crystal, space group, theory, remark, mean distance from the Ta site to its first shell of neighbours [Å]
ZrTaSi4, P2, r2SCAN, doubtful: a label or description may not fit the structure that was computed, 2.866
monoclinic Ge3Ta4, "C2/m, No. 12", PBE, -, 2.906
monoclinic CGe3Si3Ta, "Cm, No. 8", PBEsol, -, 2.113
monoclinic Se3Ta2, "P2_1/m, No. 11", r2SCAN, -, 2.706